Formula	Space group	Theory	Result
ZrVGa	Pnma	r2SCAN meta-GGA	Ga 4p orbital occupancy per atom 2.6; EF-referenced center of mass of the occupied Ga 4p partial DOS -2.24 eV
Ni15Zn4Ge	#123	r2SCAN meta-GGA	Ni 3d orbital occupancy per atom 8.9; EF-referenced center of mass of the occupied Ni 3d partial DOS -1.91 eV; Zn 3d orbital occupancy per atom 10; EF-referenced center of mass of the occupied Zn 3d partial DOS -7.26 eV; Ge 4s orbital occupancy per atom 1.5; EF-referenced center of mass of the occupied Ge 4s partial DOS -9.79 eV
Ta4Nb3V	#123	r2SCAN meta-GGA	Ta 5d orbital occupancy per atom 4.0; EF-referenced center of mass of the occupied Ta 5d partial DOS -1.74 eV; Nb 4d orbital occupancy per atom 4.3; EF-referenced center of mass of the occupied Nb 4d partial DOS -1.73 eV; V 3d orbital occupancy per atom 3.8; EF-referenced center of mass of the occupied V 3d partial DOS -1.57 eV
La6CmO12	R-3	r2SCAN meta-GGA	Cm 5f PDOS per atom integrated over occupied states 6.7; centre of the filled Cm 5f band with respect to the valence band maximum -2.03 eV; O 2p orbital occupancy per atom 4.7; occupied O 2p band centre relative to the VBM -1.46 eV
MgRhGe	#129	r2SCAN meta-GGA	Rh 4d orbital occupancy per atom 8.5; EF-referenced center of mass of the occupied Rh 4d partial DOS -3.24 eV; Ge 4s orbital occupancy per atom 1.6; EF-referenced center of mass of the occupied Ge 4s partial DOS -9.33 eV; Ge 4p orbital occupancy per atom 3.4; EF-referenced center of mass of the occupied Ge 4p partial DOS -3.66 eV
Pd4Cu3Ga	#139	r2SCAN meta-GGA	Ga 4p orbital occupancy per atom 2.2; EF-referenced center of mass of the occupied Ga 4p partial DOS -4.28 eV
WTeS	#216	r2SCAN meta-GGA	W 5d orbital occupancy per atom 5.0; EF-referenced center of mass of the occupied W 5d partial DOS -3.09 eV; Te 5s orbital occupancy per atom 1.8; EF-referenced center of mass of the occupied Te 5s partial DOS -11.29 eV; Te 5p orbital occupancy per atom 4.2; EF-referenced center of mass of the occupied Te 5p partial DOS -2.82 eV
LaZn3Ge	#63	r2SCAN meta-GGA	La 5d orbital occupancy per atom 2.7; EF-referenced center of mass of the occupied La 5d partial DOS -2.33 eV; La 4f orbital occupancy per atom 0.2; EF-referenced center of mass of the occupied La 4f partial DOS -1.68 eV; Zn 3d orbital occupancy per atom 9.9; EF-referenced center of mass of the occupied Zn 3d partial DOS -7.58 eV
Ba6NiPtAu2	#146	r2SCAN meta-GGA	Au 5d orbital occupancy per atom 9.9; EF-referenced center of mass of the occupied Au 5d partial DOS -4.70 eV
Ti6TaRh5	#71	r2SCAN meta-GGA	Ti 3d orbital occupancy per atom 2.8; EF-referenced center of mass of the occupied Ti 3d partial DOS -2.53 eV; Ta 5d orbital occupancy per atom 4.4; EF-referenced center of mass of the occupied Ta 5d partial DOS -1.85 eV; Rh 4d orbital occupancy per atom 8.3; EF-referenced center of mass of the occupied Rh 4d partial DOS -3.59 eV
TlGa(SeO4)2	#12	r2SCAN meta-GGA	Ga 4p orbital occupancy per atom 0.8; occupied Ga 4p band centre relative to the VBM -5.41 eV; Se 4p orbital occupancy per atom 1.4; occupied Se 4p band centre relative to the VBM -5.51 eV; O 2p orbital occupancy per atom 4.8; occupied O 2p band centre relative to the VBM -2.40 eV
BiMg2SbO6	R3	r2SCAN meta-GGA	Sb 5p orbital occupancy per atom 1.1; occupied Sb 5p band centre relative to the VBM -5.03 eV; O 2p orbital occupancy per atom 5.2; occupied O 2p band centre relative to the VBM -2.95 eV
α-Hg3S2Cl2	I213	r2SCAN+rVV10	Hg 5d orbital occupancy per atom 9.9; occupied Hg 5d band centre relative to the VBM -5.54 eV; S 3p orbital occupancy per atom 4.7; occupied S 3p band centre relative to the VBM -2.12 eV; Cl 3p orbital occupancy per atom 5.7; occupied Cl 3p band centre relative to the VBM -1.46 eV
Hf2Zn3In	#69	r2SCAN meta-GGA	Hf 5d orbital occupancy per atom 3.5; EF-referenced center of mass of the occupied Hf 5d partial DOS -2.01 eV; Zn 3d orbital occupancy per atom 9.9; EF-referenced center of mass of the occupied Zn 3d partial DOS -7.45 eV; In 5s orbital occupancy per atom 1.2; EF-referenced center of mass of the occupied In 5s partial DOS -6.68 eV
NiRhB	#216	r2SCAN meta-GGA	Ni 3d orbital occupancy per atom 8.8; EF-referenced center of mass of the occupied Ni 3d partial DOS -1.94 eV; Rh 4d orbital occupancy per atom 8.2; EF-referenced center of mass of the occupied Rh 4d partial DOS -3.39 eV; B 2p orbital occupancy per atom 2.5; EF-referenced center of mass of the occupied B 2p partial DOS -4.60 eV
ZrMoFe	Amm2	r2SCAN meta-GGA	Zr 4d orbital occupancy per atom 3.1; EF-referenced center of mass of the occupied Zr 4d partial DOS -1.85 eV; Mo 4d orbital occupancy per atom 5.4; EF-referenced center of mass of the occupied Mo 4d partial DOS -2.30 eV; Fe 3d orbital occupancy per atom 6.6; EF-referenced center of mass of the occupied Fe 3d partial DOS -2.68 eV
Au3ZrTe4	#215	r2SCAN+rVV10	Te 5p orbital occupancy per atom 4.3; EF-referenced center of mass of the occupied Te 5p partial DOS -2.78 eV
Mg3Ni2Al	#227	r2SCAN meta-GGA	Ni 3d orbital occupancy per atom 9.0; EF-referenced center of mass of the occupied Ni 3d partial DOS -1.80 eV; Al 3p orbital occupancy per atom 3.0; EF-referenced center of mass of the occupied Al 3p partial DOS -3.42 eV
Y4Pd12Si	#229	r2SCAN meta-GGA	Y 4d orbital occupancy per atom 1.9; EF-referenced center of mass of the occupied Y 4d partial DOS -3.38 eV; Pd 4d orbital occupancy per atom 9.3; EF-referenced center of mass of the occupied Pd 4d partial DOS -3.50 eV; Si 3p orbital occupancy per atom 2.8; EF-referenced center of mass of the occupied Si 3p partial DOS -4.67 eV
Cs3AcSb2O6	#164	r2SCAN+rVV10	Sb 5s orbital occupancy per atom 1.3; occupied Sb 5s band centre relative to the VBM -6.25 eV; Sb 5p orbital occupancy per atom 1.8; occupied Sb 5p band centre relative to the VBM -2.79 eV; O 2p orbital occupancy per atom 5.0; occupied O 2p band centre relative to the VBM -1.86 eV
CaMgAuGa	#38	r2SCAN meta-GGA	Au 5d orbital occupancy per atom 9.7; EF-referenced center of mass of the occupied Au 5d partial DOS -5.26 eV; Ga 4s orbital occupancy per atom 1.5; EF-referenced center of mass of the occupied Ga 4s partial DOS -6.07 eV; Ga 4p orbital occupancy per atom 3.0; EF-referenced center of mass of the occupied Ga 4p partial DOS -2.43 eV
LaAu2InSn	P4/nmm	r2SCAN meta-GGA	Sn 5p orbital occupancy per atom 3.0; EF-referenced center of mass of the occupied Sn 5p partial DOS -3.14 eV
La2CuGa7	#99	r2SCAN meta-GGA	Ga 4s orbital occupancy per atom 1.0; EF-referenced center of mass of the occupied Ga 4s partial DOS -6.74 eV; Ga 4p orbital occupancy per atom 2.1; EF-referenced center of mass of the occupied Ga 4p partial DOS -3.56 eV
TiNb14Sn	#123	r2SCAN meta-GGA	Sn 5p orbital occupancy per atom 2.9; EF-referenced center of mass of the occupied Sn 5p partial DOS -3.34 eV
Mg2Al3B10	#191	r2SCAN meta-GGA	Al 3p orbital occupancy per atom 1.4; EF-referenced center of mass of the occupied Al 3p partial DOS -8.47 eV; B 2p orbital occupancy per atom 2.8; EF-referenced center of mass of the occupied B 2p partial DOS -5.11 eV
MnPtGe	Pnma	r2SCAN meta-GGA	Ge 4p orbital occupancy per atom 3.1; EF-referenced center of mass of the occupied Ge 4p partial DOS -4.26 eV
C21H28N2O6	#1	r2SCAN+rVV10	N 2p orbital occupancy per atom 3.5; occupied N 2p band centre relative to the VBM -3.13 eV
RbK2ScV2O8	P-3m1	r2SCAN meta-GGA	V 3d orbital occupancy per atom 3.0; occupied V 3d band centre relative to the VBM -2.87 eV; O 2p orbital occupancy per atom 4.9; occupied O 2p band centre relative to the VBM -1.81 eV
BaSn2Ge2	#139	r2SCAN meta-GGA	Ge 4s orbital occupancy per atom 1.6; EF-referenced center of mass of the occupied Ge 4s partial DOS -8.09 eV; Ge 4p orbital occupancy per atom 2.8; EF-referenced center of mass of the occupied Ge 4p partial DOS -3.40 eV
Tl2Ba2CaCu2O8	#139	r2SCAN+U	Tl 6s orbital occupancy per atom 0.8; EF-referenced center of mass of the occupied Tl 6s partial DOS -6.43 eV; Tl 6p orbital occupancy per atom 0.8; EF-referenced center of mass of the occupied Tl 6p partial DOS -3.85 eV; Ba 5p orbital occupancy per atom 5.9; EF-referenced center of mass of the occupied Ba 5p partial DOS -11.44 eV
RbUF5	#14	r2SCAN+U	F 2p orbital occupancy per atom 5.5; occupied F 2p band centre relative to the VBM -4.58 eV
NbGe2	#70	r2SCAN meta-GGA	Nb 4d orbital occupancy per atom 4.5; EF-referenced center of mass of the occupied Nb 4d partial DOS -2.72 eV; Ge 4s orbital occupancy per atom 1.3; EF-referenced center of mass of the occupied Ge 4s partial DOS -9.06 eV; Ge 4p orbital occupancy per atom 2.6; EF-referenced center of mass of the occupied Ge 4p partial DOS -4.18 eV